Calculated properties

1. monoclinic Mo7W5 (space group #10), +1% biaxial strain in the (001) plane: PBEsol reflectance R at λ = 589 nm 59.18 %, extinction coefficient κ (λ = 589 nm) 3.762, real refractive index (193 nm) 0.923, extinction coefficient κ (λ = 193 nm) 3.318
2. orthorhombic YMg3Te4 (space group #65): r2SCAN reflectance R at λ = 589 nm 18.54 %, real refractive index (589 nm) 2.491, extinction coefficient κ (λ = 589 nm) 0.213, real refractive index (193 nm) 1.413, extinction coefficient κ (λ = 193 nm) 2.389
3. hexagonal NiVGe (space group #187), +4.5% shear strain between [0001] and [1-100]: PBEsol reflectance R at λ = 589 nm 48.55 %, real refractive index (589 nm) 3.663, real refractive index (193 nm) 2.006, extinction coefficient κ (λ = 193 nm) 2.448
4. HgInAsSe (space group R3m), +3.38% shear strain between [1-100] and [11-20]: LDA reflectance R at λ = 589 nm 39.17 %, real refractive index (589 nm) 3.306, extinction coefficient κ (λ = 589 nm) 1.788, real refractive index (193 nm) 1.484, extinction coefficient κ (λ = 193 nm) 2.058
5. triclinic Hg4Se3S (space group #2): r2SCAN+D4 (remark: doubtful: the cells may differ in a second way, such as a distortion that only some of them made, so their differences needn't come from the stated change) reflectance R at λ = 589 nm 30.16 %
6. cubic BiKN2 (space group #227), on the lattice of KTaN2: r2SCAN reflectance R at λ = 589 nm 25.39 %, real refractive index (589 nm) 2.450, extinction coefficient κ (λ = 589 nm) 1.110, real refractive index (193 nm) 1.920, extinction coefficient κ (λ = 193 nm) 1.014
7. tetragonal Pd2Sr2GeSi (space group #99): PBEsol reflectance R at λ = 589 nm 56.54 %, real refractive index (589 nm) 1.556, extinction coefficient κ (λ = 589 nm) 2.791, real refractive index (193 nm) 1.460, extinction coefficient κ (λ = 193 nm) 1.486
8. tetragonal Cr3V5 (space group #123): rSCAN reflectance R at λ = 589 nm 58.18 %, real refractive index (589 nm) 3.987, extinction coefficient κ (λ = 589 nm) 3.642, real refractive index (193 nm) 0.583, extinction coefficient κ (λ = 193 nm) 2.385
9. L12 TiAl3 (space group Pm-3m), -1.5% biaxial strain in the (001) plane: r2SCAN reflectance R at λ = 589 nm 48.56 %, real refractive index (589 nm) 3.373, extinction coefficient κ (λ = 589 nm) 2.666, real refractive index (193 nm) 1.291, extinction coefficient κ (λ = 193 nm) 3.348
10. orthorhombic Ti2OF5 (space group #44): r2SCAN reflectance R at λ = 589 nm 2.087 %, real refractive index (589 nm) 1.247, extinction coefficient κ (λ = 589 nm) 0.213, real refractive index (193 nm) 1.714
11. tetragonal Mo3Nb5 (space group #123), at 10 GPa: r2SCAN reflectance R at λ = 589 nm 60.15 %, real refractive index (589 nm) 3.468, extinction coefficient κ (λ = 589 nm) 3.853, real refractive index (193 nm) 1.021, extinction coefficient κ (λ = 193 nm) 3.212
12. MnCo2Ge (space group Fm-3m), -0.8% biaxial strain in the (001) plane: r2SCAN reflectance R at λ = 589 nm 41.23 %, real refractive index (589 nm) 4.074, extinction coefficient κ (λ = 589 nm) 1.409, real refractive index (193 nm) 1.844, extinction coefficient κ (λ = 193 nm) 1.795
13. hexagonal NbHfGe2 (space group #187), at 5 GPa: r2SCAN reflectance R at λ = 589 nm 42.12 %, real refractive index (589 nm) 3.104, extinction coefficient κ (λ = 589 nm) 2.146, real refractive index (193 nm) 1.620, extinction coefficient κ (λ = 193 nm) 1.988
14. cubic PtNb (space group #221): r2SCAN reflectance R at λ = 589 nm 69.42 %, extinction coefficient κ (λ = 589 nm) 3.242, real refractive index (193 nm) 1.676
15. CaAgTe2 (space group P4/mmm): PBEsol reflectance R at λ = 589 nm 22.71 %, real refractive index (589 nm) 2.335, extinction coefficient κ (λ = 589 nm) 0.980, real refractive index (193 nm) 1.491, extinction coefficient κ (λ = 193 nm) 1.981
16. trigonal Zn2SrTe3 (space group #164): r2SCAN reflectance R at λ = 589 nm 36.80 %, real refractive index (589 nm) 3.911, extinction coefficient κ (λ = 589 nm) 0.796, real refractive index (193 nm) 1.052, extinction coefficient κ (λ = 193 nm) 2.066